[r2SCAN+rVV10] one Cl atom on isolated single-layer h-BN with a tetravacancy (N + 3 nearest neighbours) whose 6 rim atoms are O-substituted (remark: not checked against measurements): further energy gain over its best ordinary site (at a site away from the opening, at coarser settings) = 0.25 eV